Computed values

With DFT (LDA), we obtain for PdNi in P-3m1 (-2.25% [1-100] uniaxial strain) a net magnetization of 0.49 Bohr magnetons per atom.